Calculated properties

According to RPBE, grain-boundary diffusion of B along the (10-11)[1-210] symmetric tilt boundary of hcp Ru (remark: the same calculation in r2SCAN missed its lab check) has an energy of B in the substitutional position above its ground-state configuration there of 0.45 eV and an interstitial B energy relative to the most stable B site there of 0.00 eV.